{"compound": "SrCaSi(100) [Pnma]/ZrSiO4(110) [I4_1/amd]", "method": "r2SCAN+rVV10", "work of separation [J m-2]": 0.755, "minimum interfacial distance [Å]": 2.34, "interface dipole barrier [eV]": -1.71}
{"compound": "bilayer Au2Se3O10", "method": "r2SCAN+rVV10", "remark": "this method failed a lab check: normal stiffness", "normal stiffness per unit area [GPa/nm]": 92.9}
{"compound": "Fm-3m Li2S(111) on Pm-3m BaSnO3(100), fit 2", "method": "r2SCAN+rVV10 with HSE06 band edges", "ΔEv (film relative to the substrate) [eV]": 1.01, "ΔEc (film relative to the substrate) [eV]": 2.75}
{"compound": "MgTe2(110) [Pa-3]/NaCl(100) [Fm-3m]", "method": "r2SCAN+rVV10", "work of separation [J m-2]": 0.211, "minimum interfacial distance [Å]": 2.48, "interface dipole barrier [eV]": 1.26}